Computed values

[HISS+SOC] YPt2B2C (space group I4/mmm): calculated E_gap = 0.0 eV [expt.: band gap 0 eV (LuNi2B2C type, a metal, no gap)]